Computed values

With r2SCAN on HSE06 geometries, we obtain for Ti in an interstitial position (Tiᵢ) in wurtzite GaN [No. 186] (charge +1, spin 3/2, about C3v symmetry, nucleus: Ga with 4 N at 1.92 to 1.95 Å, 4.08 Å from the atom with the most spin, mean of 3 alike) (remark: the ground state is unsure) a ⁶⁹Ga quadrupole coupling constant of 3.04 MHz and a ∫(ρ↑ − ρ↓) dV over the atom's Voronoi cell of 0.008 electrons.
Calculations on N at the O position (N_{O}) in β-Ga₂O₃ [No. 12] (charge 0, spin 1/2, on the O site with 3 Ga at a mean 1.87 Å, about Cs symmetry, nucleus: Ga with 3 O at 1.84 to 1.87 Å and 1 N at 1.88 Å, 1.88 Å from the atom with the most spin, mean of 2 alike) with r2SCAN on HSE06 geometries yield a ⁶⁹Ga quadrupole coupling constant of 15.7 MHz and a ∫(ρ↑ − ρ↓) dV over the atom's Voronoi cell of -0.003 electrons.